Computed values

Ti solute at the Σ5(210)[001] STGB in fcc Rh, solute coverage of one atom per 0.81 nm² | r2SCAN (remark: not checked against measurements; the host has moments that may be an artifact) | FS segregation energy with the solute in its most stable site on either fracture surface, substitutional site in bulk Rh as zero (negative = bound): -0.30 eV